Computed values

Calculations on Cu3Rh (No. 221) with PBEsol yield a bulk elastic modulus of 193 GPa.